Simulation summary

compound	space group	theory	remark	energy of mixing from Ba4Sn3Ge9 and Ba4Si3Ge9 in the Cm structure [meV/atom]
Ba4Ge9Si2Sn	No. 8	HSE12s	doubtful: it includes the strain energy of another functional's geometry	4.705
Ba4Sn2SiGe9	Cm	DFT-r2SCAN	doubtful: it includes the strain energy of another functional's geometry	1.250